formula & symmetry & functional & remark & result \\
\hline
Ba7Ir6O19 & C2/m & r2SCAN & has imaginary modes & maximum imaginary frequency in the phonon spectrum (given as negative) -90 1/cm \\
tetragonal strontium carbide & - & r2SCAN & has imaginary modes & maximum imaginary frequency in the phonon spectrum (given as negative) -58 1/cm; upper limit of the phonon spectrum 1909 1/cm \\